r2SCAN gives a neutral O vacancy (V_O) (site 7 of 7) in triclinic Gd2CuS2Te2O14 (P-1, No. 2) (42-atom supercell, elemental reference states) a ΔE_f of 3.1 eV.
SevenNet-l3i5+D3(BJ) (machine-learned potential) predicts that a neutral Hf-on-Zr antisite defect (Hf_Zr) in trigonal Hf2ZrSiC4 (P3m1, No. 156) (32-atom supercell, elemental reference states) has a ΔE_f of -0.3 eV.
vdW-DF-cx predicts that a neutral V vacancy in SrGeV2O8 (P-3) (36-atom cell, from the pure elements) (remark: doubtful: it includes the strain energy of another functional's geometry) has a ΔE_f of 11.5 eV.
r2SCAN predicts that a neutral O vacancy (V_O) (site 1 of 2) in rhombohedral Zr4O (R-3, No. 148) (supercell size: 30 atoms, chemical potential limit: Zr-rich) has a ΔE_f of -0.1 eV.
BEEF-vdW gives a neutral Zn-on-Pd antisite defect (Zn_Pd) (next to 2 Hf, 4 Pd and 6 Zn) in orthorhombic HfPd6Zn5 (Cmmm, No. 65) (36-atom supercell, elemental reference states) (remark: doubtful: it includes the strain energy of another functional's geometry) a ΔE_f of 1.5 eV.
r²SCAN+D3(BJ)-ATM gives a neutral Kr interstitial in Sc6In2N (Fm-3m) (36-atom cell, from the pure elements) a ΔE_f of 6.1 eV.
WC predicts that a neutral Sb vacancy (V_Sb) in orthorhombic Hf3Pd4Bi2Sb2 (Fmm2, No. 42) (33-atom supercell, elemental reference states) (remark: doubtful: it includes the strain energy of another functional's geometry) has a ΔE_f of 4.4 eV.
r²SCAN+rVV10 gives a neutral La vacancy (V_La) in double perovskite La2CoPtO6 (40-atom supercell, elemental reference states) (remark: doubtful: it includes the strain energy of another functional's geometry) a ΔE_f of 10.3 eV.
r2SCAN gives a neutral Sn vacancy (V_Sn) (10-fold site) in monoclinic Sr3In8Sn3 (C2/m, No. 12) (28-atom supercell, elemental reference states) (remark: doubtful: it includes the strain energy of another functional's geometry) a ΔE_f of -0.2 eV.
SevenNet-l3i5 (machine-learned potential) predicts that a neutral O interstitial in RbSnBi (P63mc) (24-atom cell, from the pure elements) has a ΔE_f of -2.5 eV.
r²SCAN+rVV10 gives a neutral Fr vacancy (V_Fr) in orthorhombic Fr2Ni3S4 (Fmmm, No. 69) (36-atom supercell, elemental reference states) a ΔE_f of 2.9 eV.
rVV10 gives a neutral Pt-on-Ti antisite defect (Pt_Ti) (site 2 of 2) in monoclinic Ti2Pt2Se7Te (Pm, No. 6) (24-atom supercell, elemental reference states) a ΔE_f of 2.6 eV.